When a (001)-oriented surface of Na2AgAl3(P2S6)3 (space group C2) is calculated with r²SCAN+rVV10, the ionization potential is 6.24 eV.

When the (010) surface of Ba3In2(AsO4)4 (space group P21/c) is calculated with r²SCAN, the ionization potential is 6.59 eV.